## low quartz (silica), substitutional Re impurity at the Si site (ReSi), in its lowest form at each charge
DD-r²SCAN results
remark: the supercell may bias an open shell's anisotropy; not checked against measurements
biaxial strain coefficient of the formation energy ((001) plane, tensile strain positive) in charge state +1, Fermi energy at the valence-band maximum: -9 meV/%
rate of change of the formation energy with uniaxial-stress tensile strain along [100], q = +1, Fermi energy at the valence band edge, lowest value over orientations: -14 meV/%
max. dE_f/dε over orientations (uniaxial stress ∥ [100], tensile ε > 0, q = +1, E<sub>F</sub> = E<sub>VBM</sub>): 17 meV/%

## α-alumina, vacancy-F pair (VAl–FO), in its lowest form at each charge
DD-r²SCAN results
remark: the supercell may bias an open shell's anisotropy; not checked against measurements
slope of the defect formation energy versus biaxial strain in the (001) plane (tensile positive) for charge state 0: -72 meV/%
strain sensitivity of the defect formation energy under [100] uniaxial tensile stress, signed minimum over orientations (q = 0): -37 meV/%
strain derivative of the defect formation energy for uniaxial stress along [100] (tensile strain positive), charge state 0, maximum over defect orientations: -11 meV/%

## β-silicon nitride in P6<sub>3</sub>/m, Rh at an interstitial site (Rh<sub>i</sub>), in its lowest form at each charge
DD-r²SCAN results
remark: the supercell may bias an open shell's anisotropy; not checked against measurements
slope of the defect formation energy versus biaxial strain in the (001) plane (tensile positive) for charge state 0: -66 meV/%
strain sensitivity of the defect formation energy under [100] uniaxial tensile stress, signed minimum over orientations (q = 0): -55 meV/%
strain derivative of the defect formation energy for uniaxial stress along [100] (tensile strain positive), charge state 0, maximum over defect orientations: 21 meV/%

## monoclinic hafnium oxide in P2<sub>1</sub>/c, F-C pair (FO–CO), in its lowest form at each charge
DD-r²SCAN results
remark: the supercell may bias an open shell's anisotropy; not checked against measurements
biaxial strain coefficient of the formation energy ((001) plane, tensile strain positive) in charge state +2, Fermi energy at the valence-band maximum: -70 meV/%
slope of defect formation energy vs. tensile strain, uniaxial stress along [100], charge +2, Fermi level at the valence band edge: 21 meV/%

## InGaZnO4 in P2/m, Sn on Ga's site next to Zn on Ga's site, with its cations ordered, in its lowest form at each charge
DFT-HSE06 results
remark: the supercell may bias an open shell's anisotropy; not checked against measurements
biaxial strain coefficient of the formation energy ((001) plane, tensile strain positive) in charge state +1, Fermi energy at the valence-band maximum: -35 meV/%
slope of defect formation energy vs. tensile strain, uniaxial stress along [100], charge +1, Fermi level at the valence band edge: -5 meV/%